Simulation summary

PET-MAD-S 1.6 (machine-learned potential) predicts that Au6ZnCu2 in P-1 has a bulk elastic modulus of 121 GPa.